Simulation summary

formula, space group, case, theory, remark, result, experiment
triclinic Sr2TlInBrCl5, P1, -, r2SCAN, -, Γ-point frequency of the computational cell's topmost phonon branch 228.4 cm-1; Sr2TlInBr6–Sr2TlInCl6 mixing energy (R3 endmembers as reference) 0.346 meV per atom, -
monoclinic Ra2AsPH2, Pm, -, r2SCAN, doubtful: two programs disagree under PBEsol, Γ-point frequency of the computational cell's topmost phonon branch 2214 cm-1, -
Cs4ZnP2, R-3m, -, HSE06, -, Γ-point frequency of the computational cell's topmost phonon branch 402.3 cm-1, -
cubic AlN, F-43m, -, r2SCAN, -, Γ-point frequency of the computational cell's topmost phonon branch 727.7 cm-1, -
monoclinic Cd3HgZn2TeSe5, Cm, -, HSE06, -, Γ-point frequency of the computational cell's topmost phonon branch 206.4 cm-1; Cd3HgZn2Te6–Cd3HgZn2Se6 mixing energy (Cm endmembers as reference) 8.227 meV per atom, -
monoclinic WF3, C2/m, -, r²SCAN+rVV10, -, Γ-point frequency of the computational cell's topmost phonon branch 606.5 cm-1, -
scheelite-type YVO4, -, -, PBEsol, -, Γ-point frequency of the computational cell's topmost phonon branch 830.6 cm-1, -
BaSrHfPtO6, Cm, -, MACE-MPA-0 (machine-learned potential), -, Γ-point frequency of the computational cell's topmost phonon branch 727.3 cm-1; Sr2HfPtO6–Ba2HfPtO6 mixing energy (C2/m endmembers as reference) 10.48 meV per atom, -
monoclinic GaAl3PN2As, Pm, -, HSE06, -, Γ-point frequency of the computational cell's topmost phonon branch 696.2 cm-1; GaAl3N3As–GaAl3P3As mixing energy (Pm endmembers as reference) 10.91 meV per atom, -
monoclinic K2HgBr4, C2/m, -, PBEsol, -, Γ-point frequency of the computational cell's topmost phonon branch 181.7 cm-1, -
orthorhombic MnTe, Cmc21, "ε_[100] = +1.6%, uniaxial", PBEsol, -, Γ-point frequency of the computational cell's topmost phonon branch 200.4 cm-1; maximum atom-resolved spin moment 4.131 Bohr magnetons, "unstrained MnTe (NiAs type, P63/mmc): ordered moment = 5 μB (for Mn)"
monoclinic SrGe2Cl6, C2/m, -, r²SCAN+rVV10, -, Γ-point frequency of the computational cell's topmost phonon branch 263.0 cm-1, -
AlGa3N4, Amm2, -, r2SCAN, -, Γ-point frequency of the computational cell's topmost phonon branch 769.4 cm-1; GaN–AlN mixing energy (P42/mnm endmembers as reference) 4.915 meV per atom, -
orthorhombic Co3Cu, Immm, -, EAM (force field), -, Γ-point frequency of the computational cell's topmost phonon branch 309.1 cm-1, -
orthorhombic Te3SeO8, Ama2, -, HSE06+D3(BJ), -, Γ-point frequency of the computational cell's topmost phonon branch 888.8 cm-1, -
tetragonal Ag2ZnSiTe4, I-42m, -, rev-vdW-DF2, -, Γ-point frequency of the computational cell's topmost phonon branch 324.4 cm-1, -
La2MnO4, I4/mmm, at 16 GPa, r2SCAN, -, Γ-point frequency of the computational cell's topmost phonon branch 707.1 cm-1; maximum atom-resolved spin moment 2.559 Bohr magnetons, -
orthorhombic Ru2PdAl2, Fmm2, -, PET-OMat-S (machine-learned potential), -, Γ-point frequency of the computational cell's topmost phonon branch 346.8 cm-1, -
monoclinic Hg6Se5S, C2, -, rVV10, -, Γ-point frequency of the computational cell's topmost phonon branch 287.8 cm-1; HgSe–HgS mixing energy (P3221 endmembers as reference) 2.480 meV per atom, -
H3OCl, R3m, -, PBEsol+D3(BJ), -, Γ-point frequency of the computational cell's topmost phonon branch 2880 cm-1, -
monoclinic Na4GaI2Cl3, Cm, -, r2SCAN, -, Γ-point frequency of the computational cell's topmost phonon branch 195.8 cm-1; Na4GaI5–Na4GaCl5 mixing energy (C2/m endmembers as reference) 29.54 meV per atom, -
Lu3ScB8, P6/mmm, -, r2SCAN, doubtful, Γ-point frequency of the computational cell's topmost phonon branch 746.9 cm-1, -
monoclinic Ga4AlP2Bi2Sb, Cm, -, PBEsol, -, Γ-point frequency of the computational cell's topmost phonon branch 397.6 cm-1; Ga4AlP2Sb3–Ga4AlP2Bi3 mixing energy (Cm endmembers as reference) 3.475 meV per atom, -
trigonal CaZnOS, P3m1, -, PBEsol, -, Γ-point frequency of the computational cell's topmost phonon branch 527.4 cm-1, -
tetragonal TaNbNi, P4/nmm, -, r2SCAN, "doubtful: the k-mesh, or the interpolation on it, may be too coarse", Γ-point frequency of the computational cell's topmost phonon branch 241.0 cm-1, -
cubic Fe4Si3Ge, Im-3m, -, r2SCAN, -, Γ-point frequency of the computational cell's topmost phonon branch 387.4 cm-1; FeSi–FeGe mixing energy (Pm-3m endmembers as reference) 34.81 meV per atom, -
tetragonal AgAuAl2Se4, I-4, -, PET-OMAD-S (machine-learned potential), -, Γ-point frequency of the computational cell's topmost phonon branch 342.2 cm-1, -
orthorhombic Hf4Ti4BiAsSb2, Amm2, -, PET-OMAD-S (machine-learned potential), -, Γ-point frequency of the computational cell's topmost phonon branch 309.6 cm-1, -
InGa3As4, Amm2, -, PBEsol, -, Γ-point frequency of the computational cell's topmost phonon branch 267.9 cm-1; InAs–GaAs mixing energy (P42/mnm endmembers as reference) 17.27 meV per atom, -
orthorhombic PbHg2ZnS4, Pmm2, -, PBEsol, -, Γ-point frequency of the computational cell's topmost phonon branch 310.0 cm-1, -
orthorhombic ZrSe2, Cmc21, -, SevenNet-0+D3(BJ) (machine-learned potential), -, Γ-point frequency of the computational cell's topmost phonon branch 246.3 cm-1, -
orthorhombic CaMgY4O8, Amm2, -, PBEsol, -, Γ-point frequency of the computational cell's topmost phonon branch 594.7 cm-1, -